Calculated properties

SbO2At [Cmcm] was studied in HSE06+D3(BJ), where its calculated energy gap equals 0.00 eV.